Simulation summary

r2SCAN+rVV10 run on HgCdS₂ in R3̄m, #166 finished: V_zz(Hg) = -81.0 ×10²¹ V/m², (V_xx − V_yy)/V_zz at the Hg site = 0.00, unsigned quadrupole coupling constant (QCC) of Hg = 758 MHz, highest-frequency Hg NQR line = 379 MHz
r2SCAN run on Sr₂IrPdGa₄ in Amm2, #38 finished: V_zz(Ir) = 20.1 ×10²¹ V/m², (V_xx − V_yy)/V_zz at the Ir site = 0.22, unsigned quadrupole coupling constant (QCC) of Ir = 397 MHz, highest-frequency Ir NQR line = 200 MHz
r2SCAN run on CrMn₂CoN in P4/mmm, #123 finished: V_zz(Cr) = -9.07 ×10²¹ V/m², (V_xx − V_yy)/V_zz at the Cr site = 0.00, unsigned quadrupole coupling constant (QCC) of Cr = 32.9 MHz, highest-frequency Cr NQR line = 16.4 MHz, V_zz(Mn) = -6.58 ×10²¹ V/m², (V_xx − V_yy)/V_zz at the Mn site = 0.11
r2SCAN run on MgPdPt in Pnma finished: V_zz(Pt) = -5.18 ×10²¹ V/m², (V_xx − V_yy)/V_zz at the Pt site = 1
r2SCAN run on CaPt2Al in P63/mmc finished: V_zz(Pt) = 6.80 ×10²¹ V/m², (V_xx − V_yy)/V_zz at the Pt site = 0.00
r2SCAN run on CeYCu2O2Se2 in P4mm finished: V_zz(Y) = 8.91 ×10²¹ V/m², (V_xx − V_yy)/V_zz at the Y site = 0.06, V_zz(Cu) = 0.66 ×10²¹ V/m², (V_xx − V_yy)/V_zz at the Cu site = 0.09, unsigned quadrupole coupling constant (QCC) of Cu = 3.53 MHz, highest-frequency Cu NQR line = 1.77 MHz
r2SCAN run on Ni₁₄PtAu in Amm2, #38 finished: V_zz(Pt) = -5.87 ×10²¹ V/m², (V_xx − V_yy)/V_zz at the Pt site = 0.06, V_zz(Au) = -12.4 ×10²¹ V/m², (V_xx − V_yy)/V_zz at the Au site = 0.43, unsigned quadrupole coupling constant (QCC) of Au = 163 MHz, highest-frequency Au NQR line = 84.2 MHz
r2SCAN run on Sc5Pt4Ge6 in Immm finished: V_zz(Pt) = 15.8 ×10²¹ V/m², (V_xx − V_yy)/V_zz at the Pt site = 0.46
r2SCAN+rVV10 run on Sr₂PdPtBi₄ in Amm2, #38 finished: V_zz(Pt) = 5.12 ×10²¹ V/m², (V_xx − V_yy)/V_zz at the Pt site = 0.90
r2SCAN run on V₄AuGeN₂ in P6̄m2, #187 finished: V_zz(Au) = -23.4 ×10²¹ V/m², (V_xx − V_yy)/V_zz at the Au site = 0.00, unsigned quadrupole coupling constant (QCC) of Au = 310 MHz, highest-frequency Au NQR line = 155 MHz
r2SCAN run on CaPd₈Pt₄ in I4/mmm, #139 finished: V_zz(Pt) = 2.50 ×10²¹ V/m², (V_xx − V_yy)/V_zz at the Pt site = 0.13
r2SCAN run on IrPtSi2 in Pmc21 finished: V_zz(Ir) = 14.9 ×10²¹ V/m², (V_xx − V_yy)/V_zz at the Ir site = 0.27, unsigned quadrupole coupling constant (QCC) of Ir = 293 MHz, highest-frequency Ir NQR line = 148 MHz, V_zz(Pt) = 13.3 ×10²¹ V/m², (V_xx − V_yy)/V_zz at the Pt site = 0.76
r2SCAN run on Y₂IrSi₃ in Fmmm, #69 finished: V_zz(Ir) = 35.9 ×10²¹ V/m², (V_xx − V_yy)/V_zz at the Ir site = 0.08, unsigned quadrupole coupling constant (QCC) of Ir = 708 MHz, highest-frequency Ir NQR line = 355 MHz
r2SCAN+rVV10 run on TlHgBr₃ in P2₁/m, #11 finished: V_zz(Hg) = -37.4 ×10²¹ V/m², (V_xx − V_yy)/V_zz at the Hg site = 0.18, unsigned quadrupole coupling constant (QCC) of Hg = 350 MHz, highest-frequency Hg NQR line = 176 MHz
r2SCAN run on SrNiAuGa₂ in P4/nmm, #129 finished: V_zz(Au) = -4.19 ×10²¹ V/m², (V_xx − V_yy)/V_zz at the Au site = 0.00, unsigned quadrupole coupling constant (QCC) of Au = 55.4 MHz, highest-frequency Au NQR line = 27.7 MHz
r2SCAN+rVV10 run on CsHgI₂F in P2₁/m, #11 finished: V_zz(Hg) = -34.1 ×10²¹ V/m², (V_xx − V_yy)/V_zz at the Hg site = 0.13